DFT results

crystal & space group & method & volume [Å³ per atom] \\
\hline
Ru₂LaSb₂ & I4/mmm & r2SCAN meta-GGA & 22.0 \\